{"compound": "C5H5Cl2CuNO", "space_group": "P21/c", "method": "r2SCAN+rVV10", "electron effective mass m_e* along the b direction [m₀]": 15, "electron effective mass at 22° from [101] [m₀]": 15}
{"compound": "F5H2Hg", "space_group": "P1", "method": "r2SCAN+rVV10", "electron effective mass at 4° from [01−1] [m₀]": 16}